Computed values

bare Cu(111), inhibitor layer of pyrrole (bound by pyrrole → C4H4N* + ½ H2), 1.48 nm² cell
functional: r2SCAN+rVV10
remark: this method missed its lab check on layers' densities and losses; the full layer is unfavourable at 200 °C and 100 Pa
stepwise reaction energy per added molecule for a coverage increase from 3.4 to 4 molecules/nm²: -0.14 eV
stepwise reaction energy per added molecule for a coverage increase from 4 to 4.7 molecules/nm²: 0.39 eV

bare Mo(110) substrate, ordered monolayer of the phosphonic acid C11H23O3P (R-PO(OH)2 → RPO3H* + ½ H2, R = undec-10-enyl)
functional: r2SCAN+rVV10 on rev-vdW-DF2 geometries
remark: not checked against measurements; a small difference, which magnifies errors
ΔE per added molecule (3.58 → 4.09 molecules/nm², ΔE < 0 favorable): -4.3 eV
ΔE per added molecule (4.09 → 4.77 molecules/nm², ΔE < 0 favorable): -5.0 eV